DFT results

- H2PO4⁻-assisted hydrolysis of the Si–N bond in Si(NH2)3-NH2 (a silicon nitride cluster model) in aqueous solution, 3 additional explicit water molecules, 1 M etchant, associative mechanism: ωB97M-V/C-PCM//B3LYP-D4 (remark: this method missed its lab check) Gibbs energy change ΔG for forming the prereaction complex from the separated reactants at 25 °C 27.7 kJ/mol, relative Gibbs energy of TS1 (Si-O formation, 25 °C, separated reactants taken as zero) 39.8 kJ/mol, relative free energy ΔG of the adduct IM1 at 25 °C (separated reactants taken as zero) -5.9 kJ/mol, relative Gibbs energy of TS2 (2 H transfers, 25 °C, separated reactants = 0) 11.2 kJ/mol, ΔG(IM2) relative to isolated reactants (adduct, T = 25 °C) -28.8 kJ/mol, Gibbs free energy of TS3 (Si-O bond formation) relative to the separated reactants at 25 °C 37.4 kJ/mol